{"compound": "Ag2CdSiSeTe3", "space_group": "Cm, #8", "system": "neutral silicon vacancy (V_Si), 32-atom cell", "method": "r2SCAN", "average outward displacement of the defect's nearest neighbors [Å]": -0.206, "max. displacement of host atoms [Å]": 0.351}
{"compound": "Hf3GeCN", "space_group": "P-3m1, #164", "method": "PET-OMAD-S (machine-learned potential)", "elastic tensor component C44 [GPa]": 120.4, "Poisson's ratio from the Hill-averaged bulk and shear moduli": 0.263}
{"compound": "ordered In0.5Ga0.5Bi", "space_group": "I-42d, #122", "system": "(110) face, 6.9 Å film", "method": "HSE06", "electron affinity χ [eV]": 4.0}
{"compound": "SrLuCuSe3", "space_group": "Cmcm, #63", "system": "sulfur incorporated on the selenium sublattice (S_Se) (5-fold site), 1 in 18", "method": "DSH", "calculated widest DOS gap near the Fermi level EF [eV]": 2.357, "calculated electronic gap between occupied and empty levels [eV]": 2.357}
{"compound": "La3CoAl3Sn2", "space_group": "P-62m", "system": "(10-10) surface, 12.8 Å film", "method": "r2SCAN", "surface formation energy [J/m^2]": 0.9}
{"compound": "Nb7Ir6", "space_group": "R-3m, #166", "method": "r2SCAN", "a-axis lattice constant [Å]": 5.275, "lattice parameter c [Å]": 26.65}
{"compound": "ZnMnSiO5", "space_group": "P-1", "system": "neutral Mn-on-Zn antisite, 32-atom cell, from the pure elements", "method": "TM", "remark": "not the ground state; doubtful: it includes the strain energy of another functional's geometry", "ΔEf [eV]": -0.2}
{"compound": "Sc4InBiN2", "space_group": "P-6m2, #187", "system": "neutral indium vacancy (V_In), 32-atom cell", "method": "r2SCAN", "average outward displacement of the defect's nearest neighbors [Å]": 0.001, "max. displacement of host atoms [Å]": 0.056}
{"compound": "LaCo2Ga5", "space_group": "Immm", "system": "(100) surface, 9.9 Å film", "method": "r2SCAN+rVV10", "vacuum work function [eV]": 4.4}
{"compound": "CaLaIrCu", "space_group": "Amm2, #38", "system": "(010) face, 10.1 Å film", "method": "HSE06", "vacuum work function [eV]": 3.2}
{"compound": "Ca6Cu2Au", "space_group": "P-31m, #162", "method": "PET-MAD-S 1.6 (machine-learned potential)", "atomic volume [Å3/atom]": 33}
{"compound": "ordered Cd0.5Hg0.5Te", "space_group": "Pnma, #62", "system": "(001) face, 18.0 Å film", "method": "LDA", "calculated energy band gap [eV]": 0.7}
{"compound": "Pt5Cu4", "space_group": "P1", "system": "neutral Cu vacancy (site 2 of 4), 36-atom cell, Pt-rich", "method": "HSE06", "remark": "doubtful: it includes the strain energy of another functional's geometry", "ΔEf [eV]": 1.1}
{"compound": "Ba2Sr2Sb2O", "space_group": "I4/mmm, #139", "system": "silicon incorporated on the antimony sublattice (Si_Sb), 1 in 10", "method": "BLYP", "remark": "doubtful: it includes the strain energy of another functional's geometry", "substitution energy E_sub [eV]": 2.5}
{"compound": "Bi2OS2", "space_group": "C2/m, #12", "system": "two-dimensional crystal, 1 layer", "method": "r2SCAN+D3(BJ)", "ΔHf [eV per atom]": -0.6}
{"compound": "Cd4SnSe5", "space_group": "I4/mmm", "method": "PBEsol", "minimum optical phonon frequency ω_min at the Γ point (imaginary modes negative) [1/cm]": 32.56}